{"compound": "Cs2Pt3Pb5", "space_group": "P6/mmm", "method": "r²SCAN", "total magnetic moment per atom [μB per atom]": 0.0}
{"compound": "BaSr2TiO5", "space_group": "P4/mmm", "method": "GGA-PBEsol", "total magnetic moment per atom [μB per atom]": 0.0}
{"compound": "PbBrCl3", "space_group": "I4mm", "method": "rev-vdW-DF2", "total magnetic moment per atom [μB per atom]": 0.0}
{"compound": "Ac2BiTe", "space_group": "Fd-3m", "method": "r²SCAN", "total magnetic moment per atom [μB per atom]": 0.0}
{"compound": "La3AsS3", "space_group": "R3c", "method": "r²SCAN+rVV10", "total magnetic moment per atom [μB per atom]": 0.0}
{"compound": "LaNi2Sn2", "space_group": "P4/nmm", "method": "r²SCAN", "total magnetic moment per atom [μB per atom]": 0.0}
{"compound": "Li2ThSn", "space_group": "Fm-3m", "method": "GGA-PBE", "total magnetic moment per atom [μB per atom]": 0.0}
{"compound": "KNbTe2", "space_group": "P63/mmc", "method": "r²SCAN+rVV10", "total magnetic moment per atom [μB per atom]": 0.0}
{"compound": "benitoite-type barium zirconium silicate", "method": "r²SCAN", "total magnetic moment per atom [μB per atom]": 0.0}
{"compound": "ordered Cd0.5Zn0.5S", "space_group": "I-42d", "method": "r²SCAN+rVV10", "total magnetic moment per atom [μB per atom]": 0.0}
{"compound": "La2GeI2", "space_group": "P-3m1", "method": "vdW-DF-cx", "total magnetic moment per atom [μB per atom]": 0.0}
{"compound": "AcNiGaGe2", "space_group": "I4mm", "method": "r²SCAN", "total magnetic moment per atom [μB per atom]": 0.0}
{"compound": "niobium trisulfide-V", "method": "GGA-PBE", "total magnetic moment per atom [μB per atom]": 0.0}
{"compound": "Er2ZrNi2", "space_group": "R-3", "method": "r²SCAN", "remark": "4f moments left out", "total magnetic moment per atom [μB per atom]": 0.0}
{"compound": "NbBrCl", "space_group": "F-43m", "method": "r²SCAN", "total magnetic moment per atom [μB per atom]": 0.0}
{"compound": "NiGeSb", "space_group": "R-3m", "method": "r²SCAN", "total magnetic moment per atom [μB per atom]": 0.0}
{"compound": "3R-niobium disulphide", "space_group": "R3m", "method": "optB86b-vdW", "total magnetic moment per atom [μB per atom]": 0.0}
{"compound": "BaRh2", "space_group": "Fd-3m", "method": "r²SCAN", "total magnetic moment per atom [μB per atom]": 0.2}
{"compound": "YSiCl", "space_group": "Cmcm", "method": "r²SCAN+rVV10", "total magnetic moment per atom [μB per atom]": 0.0}
{"compound": "CuAlSeS", "space_group": "I212121", "method": "r²SCAN+rVV10", "total magnetic moment per atom [μB per atom]": 0.0}
{"compound": "Y3Ni8", "space_group": "P-4m2", "method": "r²SCAN", "remark": "the magnetic order is undecided", "total magnetic moment per atom [μB per atom]": 0.1}
{"compound": "KLuSnO4", "space_group": "Pnma", "method": "r²SCAN", "total magnetic moment per atom [μB per atom]": 0.0}
{"compound": "GdB2C2", "space_group": "P4/mbm", "method": "r²SCAN", "total magnetic moment per atom [μB per atom]": 0.0}
{"compound": "K3IrCl6", "space_group": "P-31c", "method": "r²SCAN", "total magnetic moment per atom [μB per atom]": 0.0}